First-principles data

Compound; Space group; Case; Method; Softest optical mode frequency at q = 0 (negative if unstable) [cm^-1]
CoNiSi4; P4/mmm; [001] axis strained uniaxially by -2%; PET-OMat-S (machine-learned potential); 160.1